First-principles data

CoSc2 (I4/mmm) by r²SCAN + SOC => magnetic anisotropy constant -0.14 MJ/m³, magnetic anisotropy energy -0.049 meV per magnetic atom
Mn4ScSi2 (Cmmm) by r²SCAN + SOC => magnetic anisotropy constant 0.35 MJ/m³, magnetic anisotropy energy 0.056 meV per magnetic atom
Co2CrPd9 (P4/mmm) by r²SCAN + SOC => magnetic anisotropy constant 0.083 MJ/m³, magnetic anisotropy energy 0.030 meV per magnetic atom
Ni4In (I4/m) by r²SCAN + SOC => magnetic anisotropy constant -0.076 MJ/m³, magnetic anisotropy energy -0.0073 meV per magnetic atom
Co4Ga5Pd (P4/mmm) by r²SCAN + SOC => magnetic anisotropy constant -0.039 MJ/m³, magnetic anisotropy energy -0.0075 meV per magnetic atom
Cl6HgRu (C2/m) by r²SCAN + SOC => magnetic anisotropy constant 0.14 MJ/m³, magnetic anisotropy energy 0.17 meV per magnetic atom
MnPd2Rh (P4/mmm) by r²SCAN + SOC => magnetic anisotropy constant -0.32 MJ/m³, magnetic anisotropy energy -0.12 meV per magnetic atom
V4GePN2 (P-6m2) by r²SCAN + SOC => magnetic anisotropy constant -0.056 MJ/m³, magnetic anisotropy energy -0.0081 meV per magnetic atom